Task: estimate the DFT-HSE06 result for FrRuF$_6$ in R$\bar{3}$m.
Answer: largest local magnetic moment (spin contribution) 1.899 μ_B